Sr2SnO4 (Pbam), In substituting for Sn, 1 in 4
functional: rMGGAC
total spin moment ms of the cell: 1 Bohr magnetons
largest single-site spin moment (m_max): 0.168 Bohr magnetons

orthorhombic yttrium silver selenide YAgSe2 (P212121), (001) facet, 20.4 Å thin film
functional: optB88-vdW
ionisation energy: 6.0 eV